Calculated properties

We ran DFT-PBE on CdZnAlGa3O8 (Cm) and found that its CdZnGa4O8–CdZnAl4O8 mixing energy (C2/m endmembers as reference) is 10.31 meV atom⁻¹.